Simulation summary

At the r2SCAN meta-GGA level, a Pd-for-Pt substitution in fluorite-type PtIn2 (1 in 8) shows a substitution energy of 0.38 eV. According to PBE+D3, a Cd-for-Ga substitution in GaAs (I-4m2, #119) (under -3% of biaxial strain in the (001) plane, 1 in 16) (remark: doubtful: it includes the strain energy of another functional's geometry) has a substitution energy of 0.95 eV.